First-principles data

an O vacancy near the interface of amorphous Al2O3 on amorphous InGaZn4O7, 0.2 Å into the amorphous InGaZn4O7 from interface 2 / TASK (remark: one site in one model; shallow levels aren't counted; a lower structure may be missing) / stable defect charge at E_F − E_V = 0, with E_V that of a-InGaZn₄O₇: 2 e / equilibrium charge state at E_F = E_C in a-InGaZn₄O₇: 0.00 e